Within r2SCAN, a Zn atom (bonded to 6 O; 3.95 Å from the defect) at an O vacancy (charge 0; the missing O was bonded to 2 In and 1 Ga; nearest metals Ga at 1.8 Å, In at 1.8 Å, In at 2.7 Å, Ga at 2.9 Å and Zn at 3.3 Å) in low-density amorphous InGaZnO₄ (5.53 g/cm³) (remark: such values missed their lab check; a learned potential made the glass) is found to have a quadrupole coupling C_Q of ⁶⁷Zn of -28.7 MHz and a field-gradient asymmetry η of 0.75.